First-principles data

amorphous Ga-Zn-O with Ga:Zn = 1:5, Zn atom (bonded to 4 O; 2.81 Å from the defect) at an O vacancy holding one H (charge +1; as H on metal; the missing O was bonded to 1 Ga and 3 Zn; nearest metals Zn at 1.9 Å, Ga at 2.0 Å, Zn at 2.0 Å, Zn at 2.4 Å and Zn at 3.1 Å) by DFT (r2SCAN) (remark: not checked against measurements; a learned potential made the glass; without the cell's charged background, about 0.2 eV higher per unit of positive charge; with the core hole its sign may differ) → Zn 1s binding energy shift in the initial-state approximation, relative to the Zn mean in the pristine film 0.15 eV, defect-induced initial-state shift in the Zn 1s binding energy of the same atom 0.07 eV
amorphous In-Zn-O with In:Zn = 1:2, Zn atom (bonded to 5 O; 2.48 Å from the defect) at interstitial H (charge -1; as a hydroxyl; nearest metals Zn at 2.5 Å, In at 2.8 Å, Zn at 2.9 Å, Zn at 3.1 Å and In at 3.1 Å) by DFT (r2SCAN) (remark: not checked against measurements; a learned potential made the glass; it may ionize in a larger cell; metals trap two of the electrons, and in HSE06 such forms are almost never as stable as charge +1; without the cell's charged background, about 0.2 eV higher per unit of positive charge; with the core hole its sign may differ) → Zn 1s binding energy shift in the initial-state approximation, relative to the Zn mean in the pristine film -0.46 eV, defect-induced initial-state shift in the Zn 1s binding energy of the same atom 0.10 eV
amorphous In-Ga-Zn oxide (In:Ga:Zn = 2:1:3), Zn atom (bonded to 4 O; 3.97 Å from the defect) at an O vacancy holding two H (charge 0; as two H on metals; the missing O was bonded to 3 In and 1 Zn; nearest metals In at 2.0 Å, In at 2.1 Å, Zn at 2.5 Å, In at 2.6 Å and Zn at 3.2 Å) by DFT (r2SCAN) (remark: not checked against measurements; a learned potential made the glass; with the core hole its sign may differ) → Zn 1s binding energy shift in the initial-state approximation, relative to the Zn mean in the pristine film 0.13 eV, defect-induced initial-state shift in the Zn 1s binding energy of the same atom 0.06 eV
amorphous In-Zn-O with In:Zn = 1:5, Zn atom (bonded to 3 O and 1 H; to 4 O without the defect; 1.67 Å from the defect) at an O vacancy with one H 2.3 Å away (charge -1; as H on metal; the missing O was bonded to 1 In and 4 Zn; the metals nearest to the vacant site are Zn at 1.5 Å, Zn at 1.7 Å, Zn at 2.0 Å, Zn at 2.4 Å and In at 2.4 Å) by DFT (r2SCAN) (remark: not checked against measurements; a learned potential made the glass; it may ionize in a larger cell; metals trap two of the electrons, and in HSE06 such forms are almost never as stable as charge +1; without the cell's charged background, about 0.2 eV higher per unit of positive charge; with the core hole its sign may differ) → Zn 1s binding energy shift in the initial-state approximation, relative to the Zn mean in the pristine film 0.79 eV, defect-induced initial-state shift in the Zn 1s binding energy of the same atom 0.55 eV